HSE06+D3(BJ)//r²SCAN+rVV10 run on GaN(10-10)-supported Sn_2 cluster (bare support), lowest-energy structure found, unreacted with the surface (remark: the same calculation in r2SCAN+rVV10 missed its lab check) finished: average adatom–adatom binding energy per atom of the cluster, isolated-adatom reference (positive = attractive) = 0.29 eV, binding energy of one atom to the rest of the adsorbed cluster, relative to an isolated adatom (positive if bound) = 0.58 eV, binding energy per atom relative to free atoms (positive = bound) = 3.23 eV
r²SCAN+rVV10 run on 3-atom Mo cluster on Si(100)-(2×1):Cl with one Cl on each dimer atom, lowest-energy isomer located, incl. any surface reaction (remark: this method missed its lab check; an atom lies within the surface; includes the cost of raising sunken adatoms to the surface; it reacts with the surface, and a lower structure may well be missing) finished: average adatom–adatom binding energy per atom of the cluster, isolated-adatom reference (positive = attractive) = 1.32 eV
rev-vdW-DF2 run on a 6-atom Al cluster on bare MgO(100), lowest form found, unreacted with the surface (remark: the same calculation in r2SCAN+rVV10 missed its lab check) finished: average adatom–adatom binding energy per atom of the cluster, isolated-adatom reference (positive = attractive) = 1.13 eV, binding energy of one atom to the rest of the adsorbed cluster, relative to an isolated adatom (positive if bound) = 1.32 eV, energy per atom relative to the bulk metal = 0.97 eV, binding energy per atom relative to free atoms (positive = bound) = 2.37 eV, splitting energy into 4-atom + 2-atom adsorbed clusters = 1.09 eV, splitting energy into 3-atom + 3-atom adsorbed clusters = 2.01 eV
GGA-PBEsol run on supported Al cluster of 6 atoms on α-SiO2(101) (cristobalite) with 4.9 single SiOH/nm², lowest-energy structure found, unreacted with the surface (remark: the same calculation in r2SCAN+rVV10 missed its lab check; may include a change of the surface itself; rests on an intact structure that is metastable against reacting with the surface) finished: average adatom–adatom binding energy per atom of the cluster, isolated-adatom reference (positive = attractive) = 1.57 eV, binding energy of one atom to the rest of the adsorbed cluster, relative to an isolated adatom (positive if bound) = 2.56 eV, energy per atom relative to the bulk metal = 1.44 eV, binding energy per atom relative to free atoms (positive = bound) = 2.37 eV, splitting energy into 4-atom + 2-atom adsorbed clusters = 3.71 eV, splitting energy into 3-atom + 3-atom adsorbed clusters = 3.31 eV
r²SCAN+rVV10 run on AlN(10-10)-supported Cu_2 cluster (bare support), lowest-energy structure found, unreacted with the surface (remark: this method missed its lab check; the flat form isn't level) finished: average adatom–adatom binding energy per atom of the cluster, isolated-adatom reference (positive = attractive) = 0.41 eV, binding energy of one atom to the rest of the adsorbed cluster, relative to an isolated adatom (positive if bound) = 0.82 eV, energy per atom relative to the bulk metal = 1.23 eV, binding energy per atom relative to free atoms (positive = bound) = 2.90 eV
r²SCAN+rVV10 run on RuO2(110)-supported Ti_3 cluster (bare support), lowest-energy isomer located, incl. any surface reaction (remark: this method missed its lab check; it reacts with the surface, and a lower structure may well be missing; the slab's magnetism may be an artefact) finished: average adatom–adatom binding energy per atom of the cluster, isolated-adatom reference (positive = attractive) = 1.23 eV, energy per atom relative to the bulk metal = -4.10 eV, binding energy per atom relative to free atoms (positive = bound) = 8.97 eV
GGA-PBEsol run on cluster of 5 Ag atoms on adsorbate-free Ge(100) in the p(2×2) buckled-dimer reconstruction, lowest-energy structure found, unreacted with the surface (remark: the same calculation in r2SCAN+rVV10 missed its lab check; may include a change of the surface itself) finished: average adatom–adatom binding energy per atom of the cluster, isolated-adatom reference (positive = attractive) = 0.52 eV
r²SCAN+rVV10 run on 6-atom Ru cluster on TiN(111) capped by 1 ML NH occupying the N sites of the following layer, lowest-energy structure found, unreacted with the surface (remark: this method missed its lab check; rests on an intact structure that is metastable against reacting with the surface; an idealized termination) finished: average adatom–adatom binding energy per atom of the cluster, isolated-adatom reference (positive = attractive) = 0.95 eV, binding energy of one atom to the rest of the adsorbed cluster, relative to an isolated adatom (positive if bound) = 1.77 eV, energy per atom relative to the bulk metal = 2.80 eV, binding energy per atom relative to free atoms (positive = bound) = 3.87 eV, splitting energy into 4-atom + 2-atom adsorbed clusters = 3.45 eV, splitting energy into 3-atom + 3-atom adsorbed clusters = 4.17 eV
r²SCAN+rVV10 run on Cu4 cluster on defective freestanding 1L-MoS2, with 1 of every 16 top-face S atoms missing, lowest-energy structure found, unreacted with the surface (remark: this method missed its lab check; each separated part has a vacancy of its own) finished: average adatom–adatom binding energy per atom of the cluster, isolated-adatom reference (positive = attractive) = -0.20 eV, binding energy of one atom to the rest of the adsorbed cluster, relative to an isolated adatom (positive if bound) = 0.06 eV, splitting energy into 2-atom + 2-atom adsorbed clusters = 0.71 eV
r²SCAN+rVV10 run on cluster of 3 Ru atoms on the clean W termination of WC(0001), lowest-energy structure found, unreacted with the surface (remark: this method missed its lab check) finished: average adatom–adatom binding energy per atom of the cluster, isolated-adatom reference (positive = attractive) = 0.23 eV, binding energy of one atom to the rest of the adsorbed cluster, relative to an isolated adatom (positive if bound) = 0.47 eV, energy per atom relative to the bulk metal = 0.47 eV, binding energy per atom relative to free atoms (positive = bound) = 6.20 eV
RPBE run on a 2-atom Sn cluster on Cu(100), lowest form found, unreacted with the surface (remark: the same calculation in r2SCAN+rVV10 missed its lab check) finished: average adatom–adatom binding energy per atom of the cluster, isolated-adatom reference (positive = attractive) = 0.07 eV, binding energy of one atom to the rest of the adsorbed cluster, relative to an isolated adatom (positive if bound) = 0.13 eV, binding energy per atom relative to free atoms (positive = bound) = 3.23 eV
r²SCAN+rVV10 run on Ru_3 on β-Mo2N-structured tetragonal W2N(001), bare surface, lowest-energy structure found, unreacted with the surface (remark: this method missed its lab check; rests on an intact structure that is metastable against reacting with the surface; the slab's magnetism may be an artefact; the surface is metastable, as it has a lower form) finished: average adatom–adatom binding energy per atom of the cluster, isolated-adatom reference (positive = attractive) = 0.08 eV, binding energy of one atom to the rest of the adsorbed cluster, relative to an isolated adatom (positive if bound) = 0.46 eV, energy per atom relative to the bulk metal = 0.96 eV, binding energy per atom relative to free atoms (positive = bound) = 5.71 eV
r²SCAN+rVV10 run on Pt_3/Gr, lowest-energy structure found, unreacted with the surface (remark: this method missed its lab check) finished: average adatom–adatom binding energy per atom of the cluster, isolated-adatom reference (positive = attractive) = 1.36 eV, binding energy of one atom to the rest of the adsorbed cluster, relative to an isolated adatom (positive if bound) = 2.56 eV, energy per atom relative to the bulk metal = 3.01 eV, binding energy per atom relative to free atoms (positive = bound) = 3.10 eV
RPBE run on 6-atom Ir nucleus on a Pt(111) substrate, lowest-energy structure found, unreacted with the surface (remark: the same calculation in r2SCAN+rVV10 missed its lab check) finished: average adatom–adatom binding energy per atom of the cluster, isolated-adatom reference (positive = attractive) = 1.01 eV, binding energy of one atom to the rest of the adsorbed cluster, relative to an isolated adatom (positive if bound) = 1.65 eV, energy per atom relative to the bulk metal = 1.21 eV, binding energy per atom relative to free atoms (positive = bound) = 5.32 eV, splitting energy into 4-atom + 2-atom adsorbed clusters = 2.09 eV, splitting energy into 3-atom + 3-atom adsorbed clusters = 1.97 eV
HSE06+D3(BJ)//r²SCAN+rVV10 run on 6-atom Ru cluster on a single sheet of h-BN, lowest-energy structure found, unreacted with the surface (remark: the same calculation in r2SCAN+rVV10 missed its lab check; the program warned about an electronic state) finished: average adatom–adatom binding energy per atom of the cluster, isolated-adatom reference (positive = attractive) = 2.15 eV, binding energy per atom relative to free atoms (positive = bound) = 2.92 eV, splitting energy into 4-atom + 2-atom adsorbed clusters = 4.85 eV
GGA-PBEsol run on GaAs(110)-supported Al_4 cluster (bare support), lowest-energy structure found, unreacted with the surface (remark: the same calculation in r2SCAN+rVV10 missed its lab check; the flat form isn't level) finished: average adatom–adatom binding energy per atom of the cluster, isolated-adatom reference (positive = attractive) = 0.54 eV, energy per atom relative to the bulk metal = 0.75 eV, binding energy per atom relative to free atoms (positive = bound) = 3.06 eV, splitting energy into 2-atom + 2-atom adsorbed clusters = 1.26 eV
r²SCAN+rVV10 run on a 3-atom Ru cluster on monolayer 1T-SnS2, lowest form found, unreacted with the surface (remark: this method missed its lab check; a much lower form may have been missed; rests on an intact structure that is metastable against reacting with the surface; its magnetic state differs between methods; the flat form isn't level) finished: average adatom–adatom binding energy per atom of the cluster, isolated-adatom reference (positive = attractive) = -0.55 eV, binding energy of one atom to the rest of the adsorbed cluster, relative to an isolated adatom (positive if bound) = 0.51 eV, energy per atom relative to the bulk metal = 2.42 eV, binding energy per atom relative to free atoms (positive = bound) = 4.25 eV
HSE06+D3(BJ)//r²SCAN+rVV10 run on Al_4 on clean β-Si3N4(0001), lowest-energy structure found, unreacted with the surface (remark: the same calculation in r2SCAN+rVV10 missed its lab check; the program warned about an electronic state; the surface is metastable, as it has a lower form) finished: average adatom–adatom binding energy per atom of the cluster, isolated-adatom reference (positive = attractive) = -0.56 eV
r²SCAN+rVV10 run on 2-atom Pt nucleus on an Ag(111) substrate, lowest-energy structure found, unreacted with the surface (remark: this method missed its lab check) finished: average adatom–adatom binding energy per atom of the cluster, isolated-adatom reference (positive = attractive) = 0.36 eV, binding energy of one atom to the rest of the adsorbed cluster, relative to an isolated adatom (positive if bound) = 0.71 eV, energy per atom relative to the bulk metal = 1.71 eV, binding energy per atom relative to free atoms (positive = bound) = 4.40 eV
r²SCAN+rVV10 run on a 4-atom Fe cluster on monolayer WSe2, lowest form found, unreacted with the surface (remark: this method missed its lab check) finished: average adatom–adatom binding energy per atom of the cluster, isolated-adatom reference (positive = attractive) = 1.08 eV, binding energy of one atom to the rest of the adsorbed cluster, relative to an isolated adatom (positive if bound) = 1.97 eV, energy per atom relative to the bulk metal = 2.53 eV, binding energy per atom relative to free atoms (positive = bound) = 2.35 eV
rev-vdW-DF2 run on Ir_4 cluster on a 1T-PtSe2 monolayer, lowest-energy structure found, unreacted with the surface (remark: the same calculation in r2SCAN+rVV10 missed its lab check; a much lower form may have been missed; rests on an intact structure that is metastable against reacting with the surface) finished: average adatom–adatom binding energy per atom of the cluster, isolated-adatom reference (positive = attractive) = 1.61 eV, binding energy of one atom to the rest of the adsorbed cluster, relative to an isolated adatom (positive if bound) = 2.84 eV, energy per atom relative to the bulk metal = 2.78 eV, binding energy per atom relative to free atoms (positive = bound) = 4.93 eV
r²SCAN+rVV10 run on ZrN(100)-supported Pt_3 cluster (bare support), lowest-energy structure found, unreacted with the surface (remark: this method missed its lab check) finished: average adatom–adatom binding energy per atom of the cluster, isolated-adatom reference (positive = attractive) = 0.31 eV, energy per atom relative to the bulk metal = 0.49 eV, binding energy per atom relative to free atoms (positive = bound) = 5.62 eV
GGA-PBEsol run on Au_5 cluster on a 1T-HfS2 monolayer, lowest-energy structure found, unreacted with the surface (remark: the same calculation in r2SCAN+rVV10 missed its lab check; rests on an intact structure that is metastable against reacting with the surface) finished: average adatom–adatom binding energy per atom of the cluster, isolated-adatom reference (positive = attractive) = 0.73 eV, binding energy of one atom to the rest of the adsorbed cluster, relative to an isolated adatom (positive if bound) = 1.32 eV
r²SCAN+rVV10 run on a 3-atom Ti cluster on hydroxylated α-Al2O3(0001), with 15.3 bridging OH per nm², lowest form found, including any reaction with the surface (remark: this method missed its lab check; it reacts with the surface, and a lower structure may well be missing) finished: average adatom–adatom binding energy per atom of the cluster, isolated-adatom reference (positive = attractive) = 3.49 eV, energy per atom relative to the bulk metal = 0.04 eV, binding energy per atom relative to free atoms (positive = bound) = 4.84 eV